Computed values

Task: estimate the r2SCAN on r2SCAN+rVV10 geometries result for a surface Ru atom (bonded to 3 H and 9 Ru, and to C of the adsorbate; 0.2 Å above the adsorbate-free surface's top heavy atom) beside intact adsorbed CH3 on Ru(0001), with a full layer of H in fcc hollows (coverage 0.99 per nm²) (remark: at best metastable, as a reacted form is lower).
Answer: ground-state Bader charge of Ru 0.28 e and Bader charge on Ru in the core-hole state, including the charge of the hole -0.06 e